Calculated properties

formula  space group  system  theory  remark  surface energy [J/m2]
Pd3AuCu  C2/c  (001) surface, 4.5 Å film  BLYP  doubtful: it includes the strain energy of another functional's geometry  0.9
Ba$_{5}$Ga$_{2}$Bi$_{5}$  C2/m, no. 12  (110) surface plane, 9.0 Å film  HSE  doubtful: it includes the strain energy of another functional's geometry  0.5
CaScSe$_{2}$  R$\bar{3}$m, no. 166  (11$\bar{2}$0) surface plane, 5.9 Å film  r²SCAN  -  0.9
CrFe$_{2}$Al  P4/mmm, no. 123  (110) surface plane, 3.9 Å film  SevenNet-l3i5 (machine-learned potential)  -  2.2